First-principles data

[r²SCAN] monoclinic GePdPt₃Si₃ [Pm]: DOS within ~0.2 eV of EF = 0.242 states/eV per atom
[GGA-PBEsol] Re3SnC [Pm-3m]: DOS within ~0.2 eV of EF = 1.015 states/eV per atom
[GGA-PBE] tetragonal AuC₂ScZn [P4̄m2]: DOS within ~0.2 eV of EF = 0.654 states/eV per atom
[r2SCAN+rVV10] monoclinic Ge₂PdPt₃Si₂ [Pm], biaxially strained by +2% in the (001) plane: DOS within ~0.2 eV of EF = 0.222 states/eV per atom